YFeSi (space group P-62m) by r²SCAN => closest Fe–Fe contact distance 2.48 Å, nearest-neighbour bond length d(Fe–Si) 2.51 Å, nearest-neighbour bond length d(Y–Si) 2.85 Å
Ni2CuSn (space group Pmmn) by r²SCAN => nearest-neighbour bond length d(Ni–Cu) 2.53 Å, nearest-neighbour bond length d(Ni–Sn) 2.58 Å
LiAc2HS3 (space group Immm) by r²SCAN => nearest-neighbour bond length d(Li–H) 2.11 Å, nearest-neighbour bond length d(Li–S) 2.25 Å, nearest-neighbour bond length d(Ac–S) 2.98 Å
bismuth magnesium titanate (space group P1) by r²SCAN => nearest-neighbour bond length d(Ti–O) 1.78 Å, nearest-neighbour bond length d(Mg–O) 1.95 Å, nearest-neighbour bond length d(Bi–O) 2.17 Å
beta-sodium azide by r²SCAN => closest N–N contact distance 1.17 Å, nearest-neighbour bond length d(Na–N) 2.49 Å
MgPt3O6 (space group Cmmm) by r²SCAN => nearest-neighbour bond length d(Pt–O) 1.97 Å, nearest-neighbour bond length d(Mg–O) 2.17 Å
Sr2NiPt3Al4 (space group P-4m2) by r²SCAN => nearest-neighbour bond length d(Ni–Al) 2.47 Å, nearest-neighbour bond length d(Pt–Al) 2.47 Å, nearest-neighbour bond length d(Sr–Ni) 3.28 Å
Y2AuZn3Ga4 (space group P-4m2) by r²SCAN => nearest-neighbour bond length d(Zn–Ga) 2.38 Å, nearest-neighbour bond length d(Au–Ga) 2.56 Å, nearest-neighbour bond length d(Y–Ga) 3.15 Å
La2CeBr6 (space group C2/m) by r2SCAN+rVV10 => nearest-neighbour bond length d(La–Br) 2.97 Å, nearest-neighbour bond length d(Ce–Br) 3.06 Å
HfTi4Al (space group Cmmm) by r²SCAN => closest Ti–Ti contact distance 2.87 Å, nearest-neighbour bond length d(Hf–Al) 2.93 Å, nearest-neighbour bond length d(Hf–Ti) 2.93 Å
Zr3Co2PdAl3 (space group P-62m) by r²SCAN => nearest-neighbour bond length d(Pd–Al) 2.53 Å, nearest-neighbour bond length d(Co–Al) 2.65 Å, nearest-neighbour bond length d(Zr–Co) 2.74 Å
CaFeNb2N4 (space group Cmcm) by r²SCAN => nearest-neighbour bond length d(Fe–N) 1.89 Å, nearest-neighbour bond length d(Nb–N) 2.02 Å, nearest-neighbour bond length d(Ca–N) 2.37 Å
Hf3Ni2Si4 (space group C2/m) by r²SCAN => nearest-neighbour bond length d(Ni–Si) 2.20 Å, nearest-neighbour bond length d(Hf–Si) 2.69 Å
MgZrRhPt (space group F-43m) by r²SCAN => nearest-neighbour bond length d(Mg–Pt) 2.79 Å, nearest-neighbour bond length d(Mg–Rh) 2.79 Å, nearest-neighbour bond length d(Zr–Rh) 2.79 Å
CaZrSe3 (space group Pnma) by r2SCAN+rVV10 => nearest-neighbour bond length d(Zr–Se) 2.61 Å, nearest-neighbour bond length d(Ca–Se) 2.95 Å
K2CuSnCl5 (space group Cmc21) by r2SCAN+rVV10 => nearest-neighbour bond length d(Cu–Cl) 2.24 Å, nearest-neighbour bond length d(Sn–Cl) 2.60 Å, nearest-neighbour bond length d(K–Cl) 3.06 Å